| Crystal | Space group | Functional | Colour CIELAB (L*) | Colour CIELAB (a*) | Colour CIELAB (b*) | Colour CIELAB (C*) |
|---|---|---|---|---|---|---|
| Ba3In2Ge3 | Cmcm | DFT-r2SCAN | 76 | 0.00 | -3 | 3 |